DFT results

tetragonal ZnAuMn₂ (#123), uniaxial strain ε = +1% along [110] | SevenNet-l3i5 (machine-learned potential) (remark: doubtful: it relaxed to a cell whose proportions differ from the given one's by over 8%) | total energy per atom referenced to zero strain 0.475 meV per atom | longitudinal stress in uniaxial tension (+) or compression (−) 0.984 GPa
HgPbSe₂, sheet, strained +0.75% along both in-plane axes | PET-MAD-S 1.6 (machine-learned potential) | total energy per atom referenced to zero strain 0.862 meV per atom | mean normal membrane stress (tension positive) 0.449 N/m